Interstitial F next to interstitial H in monoclinic HfO2 (P21/c) (charge 0, C1 symmetry, atom: the defect's H, with 1 O and 1 Hf as neighbours) was studied in r2SCAN meta-GGA, where its ∠O–H–Hf equals 65 °, its H...O separation to the closest acceptor toward which the O-H bond is directed equals 1.86 angstrom, its donor–acceptor distance d(O···O) for the closest acceptor faced by O–H equals 2.5 angstrom and its angle at H between the donor O and the nearest acceptor (O) that the O-H group faces equals 121 °.